bare Ru(0001), surface Ru atom (bonded to H and 9 Ru, and to C of the adsorbate; level with the adsorbate-free surface's top heavy atom; one of 5 alike) beside intact adsorbed (2,4-dimethylpentadienyl)(ethylcyclopentadienyl)ruthenium, coverage 0.99 per nm² by PBEsol ΔSCF on r2SCAN+rVV10 geometries (remark: its lab check passed, but had no case like this; partly dissociated, with a bond stretched by over 18%) → Fermi-referenced Ru 3d5/2 XPS binding energy calibrated to a single measured peak 279.78 eV, XPS chemical shift of Ru 3d5/2 from the substrate component -0.21 eV
clean RuAl(110), surface Ru atom (bonded to 6 Al and 4 Ru, and to 2 I and Ti of the adsorbate; 0.4 Å above the adsorbate-free surface's top heavy atom) beside intact adsorbed TiI4, 1.00 nm⁻² coverage by r2SCAN ΔSCF on r2SCAN+rVV10 geometries (remark: its lab check passed, but had no case like this; partly dissociated, with a bond stretched by over 18%; its calibration, in a metal, may not carry over; at best metastable, as a reacted form is lower) → Fermi-referenced Ru 3d5/2 XPS binding energy calibrated to a single measured peak 279.06 eV